Calculated properties

Calculations on ordered Sn0.375Ge0.375Si0.25 (Pm) with HSE06 yield a density of states N(E) averaged over approximately E_F ± 0.4 eV of 0.024 states/eV per atom.

Calculations on Sc3 Se2 Te2 (P-1) with optB88-vdW yield a density of states N(E) averaged over approximately E_F ± 0.4 eV of 0.388 states/eV per atom.

Calculations on Pt substituting for Ni (PtNi) (site 1 of 3) in Ni3 Rh1 Y4 (Pmm2) (on 1 of 12 sublattice sites) with r2SCAN yield a density of states N(E) averaged over approximately E_F ± 0.4 eV of 0.669 states/eV per atom.

With optB88-vdW, we obtain for Al substituting for Zn in Cu4Zn3 (R-3) (8.33% Al) a density of states N(E) averaged over approximately E_F ± 0.4 eV of 0.260 states/eV per atom.

Calculations on Pd substituting for Ir in YIrAl4Si2 (P4/mmm) (1 in 4) with r2SCAN yield a density of states N(E) averaged over approximately E_F ± 0.4 eV of 0.280 states/eV per atom.

With HSE06, we obtain for Zr2TaSiC4 (P3m1) a density of states N(E) averaged over approximately E_F ± 0.4 eV of 0.285 states/eV per atom.

Calculations on TiHfCN (Pmm2) with PBEsol yield a density of states N(E) averaged over approximately E_F ± 0.4 eV of 0.279 states/eV per atom.

With HSE06, we obtain for Sb substituting for Cu (SbCu) in Cu1 La1 O3 (R-3c) (on 1 of 8 sublattice sites) a density of states N(E) averaged over approximately E_F ± 0.4 eV of 0.190 states/eV per atom.